Calculated properties

Formula	Symmetry	Method	Remark	Result
SnMg₂₆Se₂₇	F4̄3m	HSEsol	-	magnetic moment per atom 0.00 μB/atom
Si₁₆C₁₅N	Pm	r2SCAN meta-GGA	or more	effective hole mass mh* along the direction of largest mass 50 m_e